| Compound | Symmetry | Case | Functional | Remark | Result |
|---|---|---|---|---|---|
| low-density a-InGaZnO₄ model with ρ = 5.24 g·cm⁻³ | - | O atom (neighbours Zn at 1.97 Å (which has 4 O), Zn at 2.05 Å (4 O), In at 2.09 Å (5 O), Zn at 2.13 Å (4 O); 3.0 Å from the defect) at an O vacancy holding two H (charge 0; as two H on metals; the missing O was bonded to 1 In, 1 Ga and 1 Zn; nearest metals Ga at 1.7 Å, Zn at 1.8 Å, In at 2.7 Å, Zn at 2.8 Å and In at 3.5 Å) | LAK ΔSCF on r2SCAN geometries | not checked against measurements; a learned potential made the glass | O 1s XPS binding energy shift vs. the mean over O atoms in the defect-free film -0.19 eV |
| a-Al₂O₃ surface, F surface density 7.2 nm⁻² | - | reaction AlH3* → Al vacancy + AlH3(g) at a top Al atom (originally bonded to 2 O and 2 F), 1.11 nm² surface cell | ωB97M-V//r2SCAN+rVV10 | not checked against measurements; a state may be metastable; one patch of a glass that a learned potential made; the surface is metastable, as it has a lower form | desorption energy of the volatile etch product 1.85 eV |
| gas-phase reaction GaH2(SiMe3) → GaH + SiHMe3 | - | - | transition-state theory on ωB97M-V//PBE0-D3(BJ) | not checked against measurements | log10 of the high-pressure-limit unimolecular rate constant k∞ in s⁻¹ at 200 °C -2.9; log10 of the high-pressure-limit unimolecular rate constant k∞ in s⁻¹ at 300 °C -0.3; log10 of the high-pressure-limit unimolecular rate constant k∞ in s⁻¹ at 400 °C 1.6 |
| wurtzite InN | P63mc | Zn on In's site, charge -1, no free-carrier scattering, 1e20 defects/cm³, averaged over directions | HSE06 (partly with r2SCAN force constants) + T-matrix and Boltzmann transport | the same calculation in r2SCAN missed its lab check on dopants that give free carriers; the defect's scattering is probably a little low | lattice thermal conductivity κL at 300 K for a boundary mean free path of 20 nm 11.8 W/(m·K); lattice thermal conductivity κL at 300 K for a boundary mean free path of 100 nm 30.2 W/(m·K); lattice thermal conductivity κL at 300 K for a boundary mean free path of 1000 nm 63.9 W/(m·K) |
| amorphous In-Ga oxide (In:Ga = 3:1) | - | In atom (neighbours O at 2.10, 2.12, 2.13 and 2.20 Å; nearest metal Ga at 3.13 Å; 2.39 Å from the defect) at an O vacancy (charge +1; the missing O was bonded to 2 In and 1 Ga; nearest metals Ga at 2.0 Å, In at 2.3 Å, In at 2.4 Å, Ga at 2.9 Å and In at 3.5 Å) | LAK on r2SCAN geometries | a learned potential made the glass; it may ionize in a larger cell; this form is never the stable one in HSE06 | s-like net spin within the atom's PAW radius 0.015 electrons; l = 1 projected spin population in the atom's PAW augmentation sphere 0.005 electrons; d component of the site-projected spin magnetisation (PAW sphere) 0.003 electrons |
| gaseous TaEt | - | name: ethyltantalum | r2SCAN-D4//ωB97X-D3(BJ) | - | ΔEel(triplet → quintet) 0.01 eV |
| CHCHO/Mo(111) adsorption system | - | - | RPBE//rev-vdW-DF2 | the same calculation in rev-vdW-DF2 missed its lab check | formation energy w.r.t. CH₄(g) + H₂O(g) + H₂(g) 1.86 eV |
| β-silicon nitride | P6₃/m | As_N, charge +1, spin 1/2, on the N site with 3 Si at a mean 1.73 Å, about C3h symmetry, nucleus: Si with 4 N at 1.72 to 1.74 Å, 4.39 Å from the atom with the most spin, mean of 6 alike | HSE06 | this charge is never the stable one; the isotropic part lacks core polarization | A_iso(²⁹Si) -1.13 MHz; A_dip(²⁹Si) (A∥ = A_iso + 2A_dip) -0.27 MHz |
| amorphous In-Ga mixed oxide with a molar In-to-Ga ratio of 1:1 | - | In atom (bonded to 6 O at 2.06 to 2.40 Å), quenched sample no. 2, free of defects | r2SCAN | such values missed their lab check, which had only other elements; a learned potential made the glass | ¹¹⁵In NMR quadrupolar coupling parameter C_Q 251 MHz; electric-field-gradient (EFG) asymmetry η 0.76 |
| tetragonal Ba₅Pb₃ | I4/mcm | r²SCAN geometry | PBEsol | the structure isn't fully relaxed | specific Sharvin conductance, (001) plane 0.0395 ×10¹⁵ S/m²; specific Sharvin conductance, (100) plane 0.0803 ×10¹⁵ S/m²; specific Sharvin conductance, (110) plane 0.0827 ×10¹⁵ S/m²; specific Sharvin conductance, (101) plane 0.0764 ×10¹⁵ S/m²; specific Sharvin conductance, (111) plane 0.0797 ×10¹⁵ S/m² |
| Al(CH₃)F₂* → Al(CH₃)F* + F* on Al/Ni-terminated NiAl(110) | - | - | harmonic transition-state theory on RPBE//rev-vdW-DF2 | - | lg(k_fwd/s⁻¹) at 200 °C 6.3; lg(k_fwd/s⁻¹) at 300 °C 7.5; lg(k_fwd/s⁻¹) at 400 °C 8.4; base-10 logarithm of the per-site reverse rate constant in s⁻¹ at 300 °C and unit coverages 11.8; reactive sticking coefficient at 300 °C (log10) -1.8 |
| amorphous In-Ga-Zn oxide (In:Ga:Zn = 1:1:4) | - | Zn atom (bonded to 4 O at 1.90 to 2.06 Å) (the higher in coupling of 2 such), defect-free, quenched sample 2 | HSE06 on r2SCAN geometries | such values missed their lab check; a learned potential made the glass | C_Q (e²qQ/h) of ⁶⁷Zn 19.7 MHz |
| initially bare Ru(0001), after adsorbing 7.9 F per nm² | - | reaction 1/2 F2(g) → F(surface), 0.76 nm² cell | RPBE//r2SCAN+rVV10 | r2SCAN+rVV10 missed its lab check | mean energy change of the reaction on going from zero to this coverage -2.67 eV; mean energy of reaction for raising the coverage from 5.3 per nm² to this value -2.60 eV |
| amorphous In-Ga-Zn oxide (In:Ga:Zn = 4:2:3) | - | Zn atom (neighbours O at 1.95, 1.99, 2.01 and 2.19 Å; nearest metal Zn at 2.77 Å; 2.56 Å from the defect) at an O vacancy (charge +2; the missing O was bonded to 2 In, 1 Ga and 1 Zn; nearest metals Ga at 2.0 Å, In at 2.1 Å, In at 2.5 Å, Zn at 2.6 Å and Zn at 3.2 Å) | HSE06 on r2SCAN geometries | such values missed their lab check; a learned potential made the glass | C_Q (e²qQ/h) of ⁶⁷Zn 32.8 MHz; electric-field-gradient (EFG) asymmetry η 0.56 |
| scission of surface-bound Al(CH₃)₃Cl into surface-bound Al(CH₃)₂Cl and CH₃ on Rh(111) | - | - | RPBE//rev-vdW-DF2 | a pose with a barely broken bond is lower; an earlier saddle may be higher | energy barrier for the surface reaction from the adsorbed initial state 0.12 eV |
| O vacancy with 2 added H atoms near the amorphous SiO₂/amorphous InGaZnO₄ interface | - | 1.6 Å deep in a-SiO₂, measured from interface 1 | HISS | one site in one model; includes a wider rearrangement of the stack; its depth differs with its charge; not checked against measurements | total binding energy with respect to 2 isolated H atoms (positive = stable), with the charge state held at +2 5.90 eV; Eb relative to 2 free H atoms (positive if bound), EF at the CBM of a-InGaZnO₄ 5.90 eV |
| one Cu atom on a free-standing 1H-MoSe₂ sheet with an isolated Mo vacancy | - | - | RPBE on r2SCAN+rVV10 geometries | the same calculation in r2SCAN+rVV10 missed its lab check | E_bind at the most favourable binding site, free-atom reference, positive when bound 3.91 eV; energy at the penetration transition state, referenced to the free atom -3.81 eV; energy of the lowest-energy site referenced to the adatom on the pristine sheet -3.24 eV; transition-state energy of through-layer migration, adatom on the pristine layer as reference -3.14 eV |
| a shorted capacitor of tetragonal (P4mm) KNbO3 (001) between Au(001) electrodes | - | 17 cation planes thick, ending in NbO2, fcc Au strained to fit the film, abrupt single-domain model | r2SCAN+rVV10 | the same calculation in HSE06 missed its lab check; sensitive to the k-mesh; carriers spilled into the film in r2SCAN+rVV10, so barriers and fields reflect a pinned band edge, not the interface | electron injection barrier at the electrode from which the polarization points away -0.29 eV; electron barrier Φe at the interface with positive bound polarization charge -0.34 eV; hole barrier Φh at the interface with negative bound polarization charge 2.26 eV; φBp at the interface where P points from the film into the electrode 2.31 eV |
| Gd-substituted wurtzite GaN (50% cation-site substitution) | - | zero stress, single Ga₂₄Gd₂₄N₄₈ SQS, monodomain state | r2SCAN | the same calculation in r2SCAN+rVV10 missed its lab check | film piezoelectric modulus d33,f under substrate clamping, along c 12.66 pm/V |
| gas-phase ligand-exchange reaction MoCl₄ + SiH₂I₂ → MoCl₃I + SiH₂ClI | - | - | ωB97X-D3(BJ) | - | d(Mo-Cl) for the reacting bond of reactant 1 2.22 Å; Mayer bond index for the Mo-Cl bond that reacts in the first reactant 1.12; q_Hirshfeld(Mo) in the first reactant 0.61 e; R_Si–I (reacting bond in reactant 2) 2.41 Å; MBO of the reacting Si–I bond in reactant 2 1.18; Hirshfeld (stockholder) charge of silicon in the second reactant 0.24 e |
| free-standing (110)-oriented film of polar orthorhombic HfO₂ (Pmn21, 5 cation layers thick) | - | 1 adsorbed HF per face per 47 Å² surface unit cell, indices based on a 3.4 × 5.1 × 3.8 Å unit cell | PBEsol on r2SCAN+rVV10 geometries | not checked against measurements; sensitive to the arrangement of H | vacuum-level difference ΔE_vac between the two sides (absolute value) 0.00 eV |
| alpha-aluminum fluoride | R3̄c | Ru_Al | r2SCAN | - | shortest Ru–F bond length, q = +2 1.87 Å; off-center displacement of Ru (charge state +2) 0.00 Å; shortest Ru–F bond length, q = +1 1.91 Å; off-center displacement of Ru (charge state +1) 0.00 Å; shortest Ru–F bond length, q = 0 1.98 Å; off-center displacement of Ru (charge state 0) 0.00 Å |
| NO/Ni(111) adsorption system | - | - | RPBE//rev-vdW-DF2 | the same calculation in rev-vdW-DF2 missed its lab check | adsorption energy ΔE_ads (exothermic negative) -1.96 eV; formation energy w.r.t. NH₃(g) + H₂O(g) + H₂(g) 2.13 eV |
| gas-phase dissociation SnCl2(NCMe) → SnCl2 + MeCN | - | NCMe: acetonitrile | PBE0-D3(BJ)//ωB97X-D3(BJ) | not checked against measurements | bond dissociation energy at 0 K 0.62 eV |
| wurtzite GaN | P63mc | N on Ga's site, charge 0 | r2SCAN | such values missed their lab check, which had only other elements | ΔEB(Ga 2p) relative to the perfect crystal (initial state, mean of 3 atoms 3.0 Å from the defect centre) 0.13 eV; ΔEB(Ga 2p) relative to the perfect crystal (initial state, mean of 6 atoms 3.1 Å from the defect centre) 0.37 eV; ΔEB(Ga 2p) relative to the perfect crystal (initial state, mean of 3 atoms 3.4 Å from the defect centre) -0.55 eV |
| reaction Ni(tmeda)Cl2(g) + 2 SiH2Cl2(g) → NiSi(s) + tmeda(g) + SiCl2(g) + 4 HCl(g) | - | tmeda: tetramethylethylenediamine | CCSD(T) with measured sublimation enthalpies and rev-vdW-DF2's formation energy of the solid | - | ΔHr at 298 K 3.30 eV |
| Cl–I pair (neutral atoms, isolated) | - | lowest-energy state found, with respect to the isolated atoms | scalar-relativistic PBE0 | not checked against measurements | interatomic potential at 2 Å -1.138 eV; interatomic potential at 2.2 Å -2.301 eV |
| TiN(100) (clean surface) | - | surface N atom (bonded to 5 Ti, and to Ta of the adsorbate; 0.1 Å above the adsorbate-free surface's top heavy atom) beside intact adsorbed TaCl5, at a coverage of 0.86/nm² | PBEsol ΔSCF on r2SCAN+rVV10 geometries | its lab check passed, but had no case like this | binding energy Eb of the nitrogen 1s level with respect to the Fermi energy after calibration to one experimental line 397.99 eV; N 1s binding energy shift relative to the substrate peak 0.56 eV |
| Si(100)-(2×1), with one NH2 and one H on each dimer, and every NH2 on the same side of the row | - | band of the symmetric N-H stretch of NH2 bonded to Si (4 modes per cell) at the reacting site before the step N-H* + HfCl4 → N-HfCl3* + HCl, 1.2 nm² cell | r2SCAN+rVV10 | - | harmonic band position averaged over modes with intensities as weights 3478 1/cm; Morse-estimated fundamental ν01 3319 1/cm; ω_harm (D in place of H) 2514 1/cm |
| ion-pair production of [NF]⁺ and [NF]⁻ from N₂F₂ by electron impact in the gas phase | - | parent molecule: difluorodiazene | PBE0-D3(BJ)//ωB97X-D3(BJ) | not checked against measurements | 0 K thermochemical limit for the reaction 16.03 eV |
| amorphous SiO₂ surface with OH at an areal density of 4.1 nm⁻² | - | N atom (in a molecule with no bond to the surface; bonded to 2 C and Sn; accepting an H bond from O) of intact adsorbed Sn(NMe2)4, at a coverage of 0.69/nm² | r2SCAN+rVV10 | one small patch, and a learned potential made the glass; the surface is metastable, as it has a lower form; at best metastable, as a reacted form is lower | bond distance R(N–C) 1.47 Å; bond distance R(N–Sn) 2.10 Å; H···acceptor distance of the hydrogen bond accepted from O 1.43 Å; vertical distance above the highest heavy atom of the adsorbate-free surface 1.5 Å |
| scission of surface-bound Co(CO)₂(NO) into surface-bound Co(CO)(NO) and CO on Co(0001) | - | - | harmonic transition-state theory on r2SCAN+rVV10//rev-vdW-DF2 | the same calculation in rev-vdW-DF2 missed its lab check on barriers | lg(k_fwd/s⁻¹) at 200 °C 8.3; lg(k_fwd/s⁻¹) at 300 °C 8.8; lg(k_fwd/s⁻¹) at 400 °C 9.2 |